{"formula": "W3Ti3C5", "sg": "No. 8", "case": "vanadium on the Ti site (site 1 of 2), 1 of 9 replaced", "xc": "GGA-PBEsol", "substitution energy [eV]": 1.2}